Q: What does r²SCAN give for Ge_Al in ordered In0.125Al0.875N in No. 8 (ordered compound, not a random alloy, Wyckoff site 4b, 4 × N at d_avg = 1.89 Å) (remark: this charge state isn't settled)?
A: The distance from the Ge atom to its nearest neighbour, N (charge 0) is 1.95 Å and the displacement of the Ge atom from the lattice site (charge 0) is 0.20 Å.

Task: estimate the DD-RSH-CAM result for Ge on Si's site in alpha-Si3N4 in P31c (on the 6c site with 4 N neighbours at a mean 1.74 Å) (remark: this charge state isn't settled).
Answer: distance from the Ge atom to its nearest neighbour, N (charge +1) 1.79 Å, displacement of the Ge atom from the lattice site (charge +1) 0.12 Å, distance from the Ge atom to its nearest neighbour, N (charge 0) 1.81 Å, displacement of the Ge atom from the lattice site (charge 0) 0.03 Å, distance from the Ge atom to its nearest neighbour, N (charge -2) 1.97 Å and displacement of the Ge atom from the lattice site (charge -2) 1.58 Å